Calculated properties

## non-crystalline Ga-Zn oxide of metal composition Ga:Zn = 5:1, O vacancy (charge +1; the missing O was bonded to 3 Ga; nearest metals Ga at 1.7 Å, Ga at 1.9 Å, Ga at 2.1 Å, Ga at 2.8 Å and Zn at 3.1 Å)
r²SCAN results
remark: not checked against measurements; a learned potential made the glass; this form is never the stable one in HSE06
standard deviation of the full EPR spectrum due to In, Ga and H hyperfine splittings: 74.5 mT
standard deviation of the full EPR spectrum due to In, Ga and H hyperfine splittings excluding the largest-contributing nucleus: 10.7 mT
spin participation number divided by the number of atoms in the cell (N ≈ 170): 0.042

## non-crystalline Ga-Zn oxide of metal composition Ga:Zn = 2:1, O vacancy (charge +1; the missing O was bonded to 2 Ga and 1 Zn; nearest metals Zn at 1.6 Å, Ga at 1.7 Å, Ga at 3.1 Å, Ga at 3.3 Å and Ga at 3.3 Å)
LAK on r2SCAN geometries results
remark: not checked against measurements; a learned potential made the glass; this form is never the stable one in HSE06
standard deviation of the full EPR spectrum due to In, Ga and H hyperfine splittings: 52.4 mT
standard deviation of the full EPR spectrum due to In, Ga and H hyperfine splittings excluding the largest-contributing nucleus: 5.5 mT
spin participation number divided by the number of atoms in the cell (N ≈ 170): 0.043

## amorphous InGaZnO4, O vacancy holding one H (charge 0; as H on metal; the missing O was bonded to 1 In, 1 Ga and 1 Zn; nearest metals Ga at 1.8 Å, In at 2.0 Å, Zn at 2.5 Å, Zn at 2.8 Å and Ga at 3.6 Å)
HSE06 on r2SCAN geometries results
remark: not checked against measurements; a learned potential made the glass; it may ionize in a larger cell; this form is never the stable one in HSE06
standard deviation of the full EPR spectrum due to In, Ga and H hyperfine splittings: 626.7 mT
standard deviation of the full EPR spectrum due to In, Ga and H hyperfine splittings excluding the largest-contributing nucleus: 15.3 mT
spin participation number divided by the number of atoms in the cell (N ≈ 170): 0.025

## amorphous Ga2O3, O vacancy (charge +1; the missing O was bonded to 3 Ga; nearest metals Ga at 1.7 Å, Ga at 1.9 Å, Ga at 2.5 Å, Ga at 3.0 Å and Ga at 3.5 Å)
r²SCAN results
remark: not checked against measurements; a learned potential made the glass; this form is never the stable one in HSE06
standard deviation of the full EPR spectrum due to In, Ga and H hyperfine splittings: 61.2 mT
standard deviation of the full EPR spectrum due to In, Ga and H hyperfine splittings excluding the largest-contributing nucleus: 25.8 mT
spin participation number divided by the number of atoms in the cell (N ≈ 180): 0.043

## amorphous phase of In-Ga-Zn-O with 1:3:2 cation stoichiometry, O vacancy (charge +1; the missing O was bonded to 2 Ga and 1 Zn; nearest metals Ga at 1.7 Å, Ga at 1.8 Å, Zn at 2.0 Å, Ga at 2.7 Å and Zn at 3.4 Å)
LAK on r2SCAN geometries results
remark: not checked against measurements; a learned potential made the glass; this form is never the stable one in HSE06
standard deviation of the full EPR spectrum due to In, Ga and H hyperfine splittings: 66.9 mT
standard deviation of the full EPR spectrum due to In, Ga and H hyperfine splittings excluding the largest-contributing nucleus: 7.2 mT
spin participation number divided by the number of atoms in the cell (N ≈ 170): 0.047

## non-crystalline In-Ga oxide of metal composition In:Ga = 1:5, O vacancy (charge +1; the missing O was bonded to 4 Ga; nearest metals Ga at 1.9 Å, Ga at 2.1 Å, Ga at 2.4 Å, Ga at 2.4 Å and Ga at 3.2 Å)
LAK on r2SCAN geometries results
remark: not checked against measurements; a learned potential made the glass; this form is never the stable one in HSE06
standard deviation of the full EPR spectrum due to In, Ga and H hyperfine splittings: 106.3 mT
standard deviation of the full EPR spectrum due to In, Ga and H hyperfine splittings excluding the largest-contributing nucleus: 23.5 mT
spin participation number divided by the number of atoms in the cell (N ≈ 180): 0.028

## amorphous In-Ga-Zn oxide (In:Ga:Zn = 3:1:1), O vacancy (charge +1; the missing O was bonded to 2 In and 2 Zn; nearest metals Zn at 1.7 Å, In at 2.1 Å, Zn at 2.3 Å, In at 2.4 Å and In at 3.8 Å)
LAK on r2SCAN geometries results
remark: not checked against measurements; a learned potential made the glass; it may ionize in a larger cell; this form is never the stable one in HSE06
standard deviation of the full EPR spectrum due to In, Ga and H hyperfine splittings: 253.1 mT
standard deviation of the full EPR spectrum due to In, Ga and H hyperfine splittings excluding the largest-contributing nucleus: 15.1 mT
spin participation number divided by the number of atoms in the cell (N ≈ 170): 0.053

## non-crystalline In-Ga oxide of metal composition In:Ga = 1:2, O vacancy (charge +1; the missing O was bonded to 1 In and 3 Ga; nearest metals Ga at 1.8 Å, Ga at 1.8 Å, Ga at 2.3 Å, In at 2.8 Å and Ga at 3.1 Å)
LAK on r2SCAN geometries results
remark: not checked against measurements; a learned potential made the glass; this form is never the stable one in HSE06
standard deviation of the full EPR spectrum due to In, Ga and H hyperfine splittings: 89.1 mT
standard deviation of the full EPR spectrum due to In, Ga and H hyperfine splittings excluding the largest-contributing nucleus: 17.1 mT
spin participation number divided by the number of atoms in the cell (N ≈ 180): 0.036

## amorphous In₂O₃ (a-In₂O₃), O vacancy (charge +1; the missing O was bonded to 4 In; nearest metals In at 2.0 Å, In at 2.3 Å, In at 2.4 Å, In at 2.8 Å and In at 4.0 Å)
HSE06 on r2SCAN geometries results
remark: not checked against measurements; a learned potential made the glass; it may ionize in a larger cell; this form is never the stable one in HSE06
standard deviation of the full EPR spectrum due to In, Ga and H hyperfine splittings: 370.7 mT
standard deviation of the full EPR spectrum due to In, Ga and H hyperfine splittings excluding the largest-contributing nucleus: 40.0 mT
spin participation number divided by the number of atoms in the cell (N ≈ 180): 0.041

## amorphous phase of In-Ga-Zn-O with 5:1:6 cation stoichiometry, O vacancy holding two H (charge +1; as one H on metal and a hydroxyl; the missing O was bonded to 2 In and 1 Ga; nearest metals Ga at 1.9 Å, In at 2.4 Å, In at 2.5 Å, Zn at 3.2 Å and Zn at 3.7 Å)
HSE06 on r2SCAN geometries results
remark: not checked against measurements; a learned potential made the glass; this form is never the stable one in HSE06
standard deviation of the full EPR spectrum due to In, Ga and H hyperfine splittings: 691.8 mT
standard deviation of the full EPR spectrum due to In, Ga and H hyperfine splittings excluding the largest-contributing nucleus: 15.0 mT
spin participation number divided by the number of atoms in the cell (N ≈ 160): 0.022

## amorphous phase of In-Ga-Zn-O with 2:1:2 cation stoichiometry, O vacancy (charge +1; the missing O was bonded to 3 In and 1 Zn; nearest metals In at 2.0 Å, Zn at 2.1 Å, In at 2.2 Å, In at 2.6 Å and Zn at 3.6 Å)
HSE06 on r2SCAN geometries results
remark: not checked against measurements; a learned potential made the glass; this form is never the stable one in HSE06
standard deviation of the full EPR spectrum due to In, Ga and H hyperfine splittings: 385.8 mT
standard deviation of the full EPR spectrum due to In, Ga and H hyperfine splittings excluding the largest-contributing nucleus: 11.9 mT
spin participation number divided by the number of atoms in the cell (N ≈ 160): 0.039

## amorphous Ga-Zn oxide (Ga:Zn = 1:1), O vacancy (charge +1; the missing O was bonded to 2 Ga and 1 Zn; nearest metals Ga at 1.6 Å, Zn at 2.6 Å, Ga at 2.7 Å, Ga at 3.1 Å and Zn at 3.2 Å)
r²SCAN results
remark: not checked against measurements; a learned potential made the glass; this form is never the stable one in HSE06
standard deviation of the full EPR spectrum due to In, Ga and H hyperfine splittings: 166.9 mT
standard deviation of the full EPR spectrum due to In, Ga and H hyperfine splittings excluding the largest-contributing nucleus: 4.4 mT
spin participation number divided by the number of atoms in the cell (N ≈ 160): 0.024

## non-crystalline Ga-Zn oxide of metal composition Ga:Zn = 1:5, O vacancy holding one H (charge 0; as H on metal; the missing O was bonded to 1 Ga and 3 Zn; nearest metals Ga at 1.6 Å, Zn at 2.0 Å, Zn at 2.1 Å, Zn at 2.8 Å and Ga at 3.2 Å)
LAK on r2SCAN geometries results
remark: not checked against measurements; a learned potential made the glass; this form is never the stable one in HSE06
standard deviation of the full EPR spectrum due to In, Ga and H hyperfine splittings: 48.3 mT
standard deviation of the full EPR spectrum due to In, Ga and H hyperfine splittings excluding the largest-contributing nucleus: 3.8 mT
spin participation number divided by the number of atoms in the cell (N ≈ 150): 0.054

## amorphous In-Zn oxide (In:Zn = 1:3), O vacancy (charge +1; the missing O was bonded to 1 In and 3 Zn; nearest metals Zn at 1.9 Å, Zn at 2.0 Å, Zn at 2.1 Å, In at 2.2 Å and Zn at 3.1 Å)
LAK on r2SCAN geometries results
remark: not checked against measurements; a learned potential made the glass; it may ionize in a larger cell; this form is never the stable one in HSE06
standard deviation of the full EPR spectrum due to In, Ga and H hyperfine splittings: 22.0 mT
standard deviation of the full EPR spectrum due to In, Ga and H hyperfine splittings excluding the largest-contributing nucleus: 3.0 mT
spin participation number divided by the number of atoms in the cell (N ≈ 150): 0.084

## non-crystalline In-Zn oxide of metal composition In:Zn = 5:1, interstitial H (charge 0; as H on metal; nearest metals Zn at 1.7 Å, In at 2.1 Å, In at 3.0 Å, In at 3.1 Å and In at 3.2 Å)
r²SCAN results
remark: not checked against measurements; a learned potential made the glass; the structure isn't a minimum in HSE06; this form is never the stable one in HSE06
standard deviation of the full EPR spectrum due to In, Ga and H hyperfine splittings: 23.6 mT
standard deviation of the full EPR spectrum due to In, Ga and H hyperfine splittings excluding the largest-contributing nucleus: 12.7 mT
spin participation number divided by the number of atoms in the cell (N ≈ 170): 0.031

## amorphous In-Ga-Zn oxide (In:Ga:Zn = 3:2:1), O vacancy holding one H (charge 0; as H on metal; the missing O was bonded to 2 In and 1 Ga; nearest metals Ga at 1.9 Å, In at 2.0 Å, In at 2.3 Å, Ga at 3.3 Å and Zn at 3.4 Å)
LAK on r2SCAN geometries results
remark: not checked against measurements; a learned potential made the glass; it may ionize in a larger cell; this form is never the stable one in HSE06
standard deviation of the full EPR spectrum due to In, Ga and H hyperfine splittings: 131.5 mT
standard deviation of the full EPR spectrum due to In, Ga and H hyperfine splittings excluding the largest-contributing nucleus: 24.0 mT
spin participation number divided by the number of atoms in the cell (N ≈ 170): 0.030

## non-crystalline In-Zn oxide of metal composition In:Zn = 2:1, interstitial H (charge 0; as H on metal; nearest metals Zn at 1.8 Å, Zn at 1.9 Å, Zn at 2.4 Å, In at 2.6 Å and In at 2.9 Å)
HSE06 on r2SCAN geometries results
remark: not checked against measurements; a learned potential made the glass; the structure isn't a minimum in HSE06; this form is never the stable one in HSE06
standard deviation of the full EPR spectrum due to In, Ga and H hyperfine splittings: 18.5 mT
standard deviation of the full EPR spectrum due to In, Ga and H hyperfine splittings excluding the largest-contributing nucleus: 8.8 mT
spin participation number divided by the number of atoms in the cell (N ≈ 170): 0.035

## amorphous phase of In-Ga-Zn-O with 1:3:6 cation stoichiometry, O vacancy (charge +1; the missing O was bonded to 4 Zn; nearest metals Zn at 1.9 Å, Zn at 2.0 Å, Zn at 2.3 Å, Zn at 2.5 Å and Zn at 2.6 Å)
LAK on r2SCAN geometries results
remark: not checked against measurements; a learned potential made the glass; it may ionize in a larger cell; this form is never the stable one in HSE06
standard deviation of the full EPR spectrum due to In, Ga and H hyperfine splittings: 20.6 mT
standard deviation of the full EPR spectrum due to In, Ga and H hyperfine splittings excluding the largest-contributing nucleus: 14.0 mT
spin participation number divided by the number of atoms in the cell (N ≈ 150): 0.102

## amorphous phase of In-Ga-Zn-O with 1:2:1 cation stoichiometry, O vacancy holding one H (charge 0; as H on metal; the missing O was bonded to 1 In, 1 Ga and 1 Zn; nearest metals Ga at 1.8 Å, In at 2.1 Å, Zn at 2.5 Å, Ga at 2.9 Å and Zn at 3.1 Å)
HSE06 on r2SCAN geometries results
remark: not checked against measurements; a learned potential made the glass; it may ionize in a larger cell; this form is never the stable one in HSE06
standard deviation of the full EPR spectrum due to In, Ga and H hyperfine splittings: 247.5 mT
standard deviation of the full EPR spectrum due to In, Ga and H hyperfine splittings excluding the largest-contributing nucleus: 52.1 mT
spin participation number divided by the number of atoms in the cell (N ≈ 170): 0.049

## non-crystalline In-Zn oxide of metal composition In:Zn = 1:2, O vacancy (charge +1; the missing O was bonded to 1 In and 3 Zn; nearest metals Zn at 1.9 Å, Zn at 2.5 Å, In at 2.5 Å, Zn at 2.7 Å and Zn at 3.0 Å)
r²SCAN results
remark: not checked against measurements; a learned potential made the glass; this form is never the stable one in HSE06
standard deviation of the full EPR spectrum due to In, Ga and H hyperfine splittings: 177.9 mT
standard deviation of the full EPR spectrum due to In, Ga and H hyperfine splittings excluding the largest-contributing nucleus: 4.1 mT
spin participation number divided by the number of atoms in the cell (N ≈ 160): 0.064

## amorphous phase of In-Ga-Zn-O with 1:1:4 cation stoichiometry, O vacancy (charge +1; the missing O was bonded to 3 Zn; nearest metals Zn at 1.9 Å, Zn at 1.9 Å, Zn at 2.5 Å, Zn at 3.0 Å and Zn at 3.0 Å)
r²SCAN results
remark: not checked against measurements; a learned potential made the glass; it may ionize in a larger cell; this form is never the stable one in HSE06
standard deviation of the full EPR spectrum due to In, Ga and H hyperfine splittings: 30.9 mT
standard deviation of the full EPR spectrum due to In, Ga and H hyperfine splittings excluding the largest-contributing nucleus: 18.7 mT
spin participation number divided by the number of atoms in the cell (N ≈ 160): 0.089

## non-crystalline In-Ga oxide of metal composition In:Ga = 1:1, O vacancy (charge +1; the missing O was bonded to 2 In and 1 Ga; nearest metals In at 2.0 Å, In at 3.0 Å, Ga at 3.1 Å, Ga at 3.2 Å and Ga at 3.3 Å)
r²SCAN results
remark: not checked against measurements; a learned potential made the glass; this form is never the stable one in HSE06
standard deviation of the full EPR spectrum due to In, Ga and H hyperfine splittings: 749.6 mT
standard deviation of the full EPR spectrum due to In, Ga and H hyperfine splittings excluding the largest-contributing nucleus: 20.2 mT
spin participation number divided by the number of atoms in the cell (N ≈ 180): 0.020

## non-crystalline Ga-Zn oxide of metal composition Ga:Zn = 1:2, O vacancy (charge +1; the missing O was bonded to 4 Zn; nearest metals Zn at 1.7 Å, Zn at 2.1 Å, Zn at 2.1 Å, Zn at 2.6 Å and Zn at 3.2 Å)
r²SCAN results
remark: not checked against measurements; a learned potential made the glass; this form is never the stable one in HSE06
standard deviation of the full EPR spectrum due to In, Ga and H hyperfine splittings: 5.1 mT
standard deviation of the full EPR spectrum due to In, Ga and H hyperfine splittings excluding the largest-contributing nucleus: 2.0 mT
spin participation number divided by the number of atoms in the cell (N ≈ 160): 0.071

## amorphous phase of In-Ga-Zn-O with 4:1:1 cation stoichiometry, O vacancy (charge +1; the missing O was bonded to 2 In and 1 Ga; nearest metals In at 1.9 Å, In at 2.0 Å, Ga at 2.8 Å, In at 3.2 Å and In at 4.0 Å)
r²SCAN results
remark: not checked against measurements; a learned potential made the glass; it may ionize in a larger cell; this form is never the stable one in HSE06
standard deviation of the full EPR spectrum due to In, Ga and H hyperfine splittings: 282.6 mT
standard deviation of the full EPR spectrum due to In, Ga and H hyperfine splittings excluding the largest-contributing nucleus: 154.9 mT
spin participation number divided by the number of atoms in the cell (N ≈ 170): 0.070

## amorphous phase of In-Ga-Zn-O with 2:3:1 cation stoichiometry, O vacancy (charge +1; the missing O was bonded to 1 In, 1 Ga and 1 Zn; nearest metals In at 1.9 Å, Zn at 2.3 Å, Ga at 2.6 Å, In at 3.0 Å and In at 3.2 Å)
HSE06 on r2SCAN geometries results
remark: not checked against measurements; a learned potential made the glass; this form is never the stable one in HSE06
standard deviation of the full EPR spectrum due to In, Ga and H hyperfine splittings: 720.9 mT
standard deviation of the full EPR spectrum due to In, Ga and H hyperfine splittings excluding the largest-contributing nucleus: 12.1 mT
spin participation number divided by the number of atoms in the cell (N ≈ 170): 0.019

## amorphous phase of In-Ga-Zn-O with 1:4:1 cation stoichiometry, interstitial H (charge 0; as a hydroxyl; nearest metals Ga at 2.1 Å, Ga at 2.4 Å, Zn at 2.4 Å, Ga at 2.6 Å and Ga at 3.3 Å)
HSE06 on r2SCAN geometries results
remark: not checked against measurements; a learned potential made the glass; it may ionize in a larger cell; this form is never the stable one in HSE06
standard deviation of the full EPR spectrum due to In, Ga and H hyperfine splittings: 86.6 mT
standard deviation of the full EPR spectrum due to In, Ga and H hyperfine splittings excluding the largest-contributing nucleus: 6.3 mT
spin participation number divided by the number of atoms in the cell (N ≈ 170): 0.028